Calculated properties

Fe_V in VTl3Se4 [No. 217] (at the allowed chemical potentials that minimize its formation energy) was studied in r²SCAN+rVV10 with HSE06 band edges (remark: further charges may be stable), where its formation energy in the +3 charge state with the Fermi level at the valence band maximum equals -0.11 eV, its formation energy in the +2 charge state with the Fermi level at the valence band maximum equals 0.14 eV, its formation energy in the +1 charge state with the Fermi level at the valence band maximum equals 0.28 eV, its formation energy in the 0 charge state with the Fermi level at the valence band maximum equals 1.14 eV, its formation energy in the -1 charge state with the Fermi level at the valence band maximum equals 2.09 eV and its formation energy in the -2 charge state with the Fermi level at the valence band maximum equals 3.13 eV.

The (101) surface plane of Cu2CaGe2 [No. 139] (half a layer of Ca termination above Cu) was studied in DFT-r2SCAN, where its E_surf equals 1.13 J/m2.